Simulation summary

When silicon-doped cubic BN (space group F-43m), 3.12% N-site substitution, 2.7×10²¹ cm⁻³ (neutral dopants in a periodic supercell, lattice constants fixed at the undoped r2SCAN values, 3m site symmetry, without SOC) is calculated with HSE06 on r²SCAN geometries (remark: not checked against measurements; another form is close in energy, and other methods may prefer it), the calculated mean position of the lowest impurity band in the minority spin channel within the gap above E_VBM is 1.97 eV, the calculated lower edge of the lowest minority-spin in-gap impurity band relative to the VBM is 1.76 eV, the calculated top of the lowest impurity band in the minority-spin channel in the band gap, measured from the valence band maximum is 2.23 eV, the filling of the lowest minority-spin dopant-induced band in the energy gap is 100 %, the fraction on Si of the lowest minority-spin impurity band in the gap is 27 % and the weight of the lowest minority-spin in-gap impurity band on the atoms neighboring Si is 33 %. When F-43m 3C-SiC with Be impurities filling 3.12% of the C sites (N_Be = 1.5×10²¹ cm⁻³) (neutral dopants in a periodic supercell, lattice constants fixed at the undoped r2SCAN values, -42m site symmetry, without SOC) is calculated with TASK on r²SCAN geometries (remark: not checked against measurements; another form is close in energy, and other methods may prefer it; the valence band edge is ill-defined), the calculated mean position of the lowest impurity band in the minority spin channel within the gap above E_VBM is 0.98 eV, the calculated lower edge of the lowest minority-spin in-gap impurity band relative to the VBM is 0.72 eV, the calculated top of the lowest impurity band in the minority-spin channel in the band gap, measured from the valence band maximum is 1.26 eV, the filling of the lowest minority-spin dopant-induced band in the energy gap is 100 %, the fraction on Be of the lowest minority-spin impurity band in the gap is 25 % and the weight of the lowest minority-spin in-gap impurity band on the atoms neighboring Be is 29 %.